First-principles data

crystal  space group  case  theory  electron work function [eV]
(1 0 0) AlWMo surface  I4mm  8.1-Å-thick slab  r²SCAN  4.05